## [Bi(C2H5NO2)(OH)(H2O)3]2+ in water, distorted pentagonal pyramidal, singlet, ligand bound by 2 carboxyl O, protonated at amine N; ligand, in any protonation state: glycinate
ωB97M-V/SMD//B3LYP-D4 with no outer waters results
IAO charge on Bi: 1.79 e
intrinsic atomic orbital charge on the glycinate ligand: 0.32 e
IAO charge per coordinated H2O (avg.): 0.14 e
IAO partial charge of the OH ligand: -0.53 e
partial charge on the most positive H atom from intrinsic atomic orbital analysis: 0.435 e

## [Bi(H2O)8]³⁺ dissolved in water, square antiprismatic, spin multiplicity 1
ωB97M-V/SMD//B3LYP-D4 with no outer waters results
IAO charge on Bi: 1.86 e
IAO charge per coordinated H2O (avg.): 0.14 e
partial charge on the most positive H atom from intrinsic atomic orbital analysis: 0.435 e

## [Bi(C6H5O7)(H2O)4](aq), distorted capped trigonal prismatic, singlet, ligand bound by 1 alcohol O and 2 carboxyl O, protonated at carboxyl O; ligand, in any protonation state: citrate
ωB97M-V/SMD//B3LYP-D4 with no outer waters results
IAO charge on Bi: 1.76 e
intrinsic atomic orbital charge on the citrate ligand: -2.15 e
IAO charge per coordinated H2O (avg.): 0.10 e
partial charge on the most positive H atom from intrinsic atomic orbital analysis: 0.427 e

## BiF(OH)(H2O)3⁺ (aq), distorted square pyramidal, S = 0
ωB97M-V/SMD//B3LYP-D4 with no outer waters results
IAO charge on Bi: 1.84 e
net charge on the F ligand from IAO population analysis: -0.70 e
IAO charge per coordinated H2O (avg.): 0.13 e
IAO partial charge of the OH ligand: -0.54 e
partial charge on the most positive H atom from intrinsic atomic orbital analysis: 0.437 e